Computed values

- Ir(111)-(2×2) with 0.25 ML of O in fcc sites, surface Ir atom (bonded to 9 Ir, and to Cl of the adsorbate; 1.3 Å below the adsorbate-free surface's top heavy atom; one of 3 alike) beside reacted MoOCl4 (split into Cl3MoO (on Ir and O) and Cl (on Ir)), coverage 0.98 per nm²: r2SCAN ΔSCF on r2SCAN+rVV10 geometries (remark: its lab check passed, but had no case like this; other products may be lower) binding energy of the Ir 4f7/2 photoemission line (zero at the Fermi level, calibrated using one measured line) 60.55 eV, Ir 4f7/2 core-level shift with respect to the substrate line -0.26 eV, initial-state term of ΔE_B(Ir 4f7/2) relative to the substrate line -0.25 eV, Ir 4f7/2 XPS shift due to final-state effects, measured from the substrate's own peak -0.01 eV